Formula  Space group  System  Method  Remark  Result
TaNbNi<sub>2</sub>Al<sub>4</sub>  No. 8  (010) slab, 7.5 Å film  r2SCAN+rVV10  -  density of electronic states g(E) within roughly 0.2 eV on either side of the Fermi level 0.666 states/eV per atom
CoNi<sub>2</sub>Sn<sub>4</sub>  No. 166  aluminum substituting for nickel, 25% Al  WC  -  density of electronic states g(E) within roughly 0.4 eV on either side of the Fermi level 0.558 states/eV per atom
ScAlN<sub>2</sub>  No. 25  neutral nitrogen monovacancy (site 6 of 6), 48-atom cell, from the pure elements  PET-OMat-S (machine-learned potential)  -  defect formation enthalpy ΔH<sub>f</sub> 3.91 eV
Li<sub>5</sub>HF<sub>4</sub>  No. 166  zinc substituting for lithium (site 2 of 3), 1 in 20  HSE06 hybrid DFT  doubtful: it includes the strain energy of another functional's geometry  energy of substitution 3.82 eV
Zn<sub>4</sub>Al<sub>3</sub>  No. 176  (0001) slab, 4.6 Å film  HLE17  -  WF 4.72 eV
Ba<sub>2</sub>Cu<sub>3</sub>O<sub>5</sub>  No. 71  (010) slab, 3.9 Å film  r2SCAN meta-GGA  -  surface energy γ 0.68 J/m²
CoNi<sub>3</sub>Pt<sub>4</sub>Se<sub>16</sub>  No. 1  -  SOGGA  doubtful: it includes the strain energy of another functional's geometry  ΔE<sub>mix</sub> vs. P1 CoPtSe<sub>4</sub> and P1 NiPtSe<sub>4</sub> -1.460 meV/atom
ZnAl<sub>4</sub>As<sub>4</sub>Se  No. 160  -  DFT (PBEsol)  -  enthalpy of formation -0.48 eV/atom
HfIn2  P4/mmm  neutral Hf vacancy, 24-atom cell, Hf-rich  HSE06 hybrid DFT  doubtful: it includes the strain energy of another functional's geometry  defect formation enthalpy ΔH<sub>f</sub> 1.46 eV
Ca<sub>3</sub>CuIn<sub>3</sub>Si<sub>2</sub>  No. 189  (10-10) slab, 12.5 Å film  r2SCAN+D3(BJ)  -  WF 3.13 eV
A15 Mo  -  (001) slab, 3.1 Å film  r2SCAN meta-GGA  -  mean nearest-neighbour distance 2.372 angstrom; z<sub>max</sub> − z<sub>min</sub> of the slab's atomic positions 2.200 angstrom; separation of the closest pair of atoms 2.201 angstrom
Zr<sub>3</sub>ZnIn<sub>2</sub>  No. 123  (110) slab, 6.5 Å film  DFT (PBEsol)  -  WF 3.83 eV
YIrGe  No. 62  neutral iridium monovacancy, 24-atom cell, from the pure elements  r2SCAN+SOC  doubtful: it includes the strain energy of another functional's geometry  defect formation enthalpy ΔH<sub>f</sub> 2.04 eV
Ta<sub>4</sub>Rh  No. 87  (110) slab, 15.1 Å film  MS1  -  calculated bandgap 0.00 eV
MgPb3Sn2Te6  P-1  Bi substituting for Te (next to 3 Pb and 3 Sn), 1 in 18  HSE06 hybrid DFT  -  calculated widest DOS gap near the Fermi level E<sub>F</sub> 0.694 eV; calculated energy gap between occupied and unoccupied states 0.000 eV
SrYAu<sub>2</sub>Zn<sub>2</sub>  No. 12  -  HSE06 hybrid DFT  -  cell volume per atom 23.4 Å3/atom